DFT results

Task: estimate the rev-vdW-DF2 result for OH on the Si-terminated tetragonal MoSi2(112) surface at an initial O coverage of 7.3 atoms/nm² (surface cell area 1.24 nm²) (remark: the surface itself rearranges; the layer rearranges into a lower form than its reference; the layer has a lower arrangement that the search missed; may include a further rebuilding of the surface).
Answer: minimum adsorbate–surface O–Si distance 1.84 Å and O–H bond length in the adsorbate 0.98 Å

Q: What does rev-vdW-DF2 give for Si(OEt)4 adsorbed on bare NiSi(010), in the setting Pnma, whose b is the shortest axis (undissociated, 0.44 molecules/nm²) (remark: the thin slab distorts; the surface is metastable, as it has a lower form)?
A: The shortest O-Si bond length between adsorbate and surface is 2.02 Å.

Q: What does vdW-DF2 give for iPrOH adsorbed on bare CoSi2(111), ending in a Si-Co-Si trilayer (undissociated, 0.91 molecules/nm²)?
A: The shortest O-Si bond length between adsorbate and surface is 2.04 Å.

Q: What does r2SCAN+rVV10 give for EtOH adsorbed on dried amorphous SiO2, with strained, exposed Si and 1.4 free OH per nm² (undissociated, 0.69 molecules/nm²) (remark: one small patch, and a learned potential made the glass; the surface is metastable, as it has a lower form)?
A: The shortest O-Si bond length between adsorbate and surface is 1.83 Å, the largest change in C–O bond distance upon adsorption is 0.050 Å, the largest change in C–H bond distance upon adsorption is -0.012 Å and the largest change in O–H bond distance upon adsorption is 0.011 Å.